First-principles data

At the r2SCAN level, the (110) surface plane of cubic MgZrZn$_2$ [Fm$\bar{3}$m] (16.1-Å-thick slab) shows a mean distance to the nearest neighbour of 2.787 Å, a distance between the film's outermost nuclei of 14.31 Å and a shortest distance between two atoms of 2.723 Å.
At the r2SCAN level, the (100) surface plane of tetragonal MnAg$_3$Se$_4$ [I$\bar{4}$2m] (5.8-Å-thick slab) shows a mean distance to the nearest neighbour of 2.412 Å, a distance between the film's outermost nuclei of 6.356 Å and a shortest distance between two atoms of 2.307 Å.
According to r2SCAN, the (001) surface plane of α-Sr$_2$CrO$_4$ (12.6-Å-thick slab) has a mean distance to the nearest neighbour of 2.107 Å, a distance between the film's outermost nuclei of 10.27 Å and a shortest distance between two atoms of 1.893 Å.
At the HSE06 level, the (010) surface plane of rhombohedral Hg$_2$Zn$_3$Se$_4$Te [R3m] (6.3-Å-thick slab) shows a mean distance to the nearest neighbour of 2.499 Å, a distance between the film's outermost nuclei of 4.763 Å and a shortest distance between two atoms of 2.400 Å.
According to r2SCAN, the (11$\bar{2}$0) surface plane of rhombohedral TaVMoC$_2$ [R3m] (9.1-Å-thick slab) has a mean distance to the nearest neighbour of 2.039 Å, a distance between the film's outermost nuclei of 7.720 Å and a shortest distance between two atoms of 1.946 Å.
At the r2SCAN+rVV10 level, an ultrathin sheet of hexagonal Fe$_2$Ga$_2$S$_5$ [P6$_3$/mmc] (thickness of 2 layers) (remark: not the ground state) shows a mean distance to the nearest neighbour of 2.316 Å, a height between the outermost atoms of 26.78 Å and a mean spacing of the layers of 14.99 Å.
At the r2SCAN level, the (110) surface plane of orthorhombic Ti$_2$Pd$_3$ [Cmcm] (8.9-Å-thick slab) shows a mean distance to the nearest neighbour of 2.543 Å, a distance between the film's outermost nuclei of 7.941 Å and a shortest distance between two atoms of 2.482 Å.
At the PBEsol level, a (010) film of MgSiPAs (about 8 Å thick ({110} on the underlying tetragonal axes), with Bi for the outermost As) shows a mean distance to the nearest neighbour of 2.370 Å, a height between the outermost atoms of 7.845 Å and a distance from a replaced site to the nearest atom of the rest of the film of 2.538 Å.